DFT results

gas-phase dissociative ionization e⁻ + Al(NEt2) → Al⁺ + NEt2 + 2 e⁻; r2SCAN-D4//ωB97X-D3(BJ) (remark: not checked against measurements); thermochemical threshold Eth(0 K): 9.64 eV